With r²SCAN+rVV10, we obtain for monolayer GaS on 1T-TaSe2 an ideal work of separation (unrelaxed) of 0.261 J/m2, an interlayer distance of 3.33 Å and a work function Φ of the contact of 4.84 eV.
With r²SCAN+rVV10, we obtain for monolayer PdSe2 on Cu(110) (remark: the sheet didn't stay whole) an ideal work of separation (unrelaxed) of 1.58 J/m2, an interlayer distance of 1.94 Å, a work function Φ of the contact of 4.50 eV and a vacuum-level shift ΔE_vac upon sheet adsorption of 0.442 eV.